cubic ZnS by TPSS (remark: doubtful: it includes the strain energy of another functional's geometry) → formation energy -0.79 eV per atom; vs experiment: formation enthalpy = -202.9 kJ/mol (sphalerite, 298 K)
Ba2CsAsBr2 (P-6m2) by PET-OMAD-S+D3(BJ) (machine-learned potential) → formation energy -1.73 eV per atom
FePtNi2 (R-3m) by r2SCAN+rVV10 (remark: doubtful: it includes the strain energy of another functional's geometry) → formation energy -0.03 eV per atom
YLaN2 (P4/mmm) by LAK → formation energy -1.63 eV per atom
WReS3Se (P3m1) by r²SCAN (remark: doubtful: it includes the strain energy of another functional's geometry) → formation energy -0.54 eV per atom
GeBiSbS4, atomically thin sheet by GGA-PBEsol → formation energy -0.27 eV per atom
Mn3FeO7 (R-3) by PBE+U → formation energy -1.78 eV per atom
PtCoFe6 (P4/mmm) by PET-OMat-S (machine-learned potential) → formation energy -0.06 eV per atom